First-principles data

interstitial F in amorphous In-Ga oxide (In:Ga = 2:1), at a site where it rests at charge -1 as a fluoride ion, with F bonded to In at 2.21 Å, In at 2.22 Å, In at 2.65 Å, Fermi level at the conduction band minimum, against ½F2 / HSE06 (relaxed in HSE06) (remark: a learned potential made the glass; not checked against measurements; one site in one model; includes a lasting rearrangement of the glass) / E<sub>form</sub>, charge state -1 -3.17 eV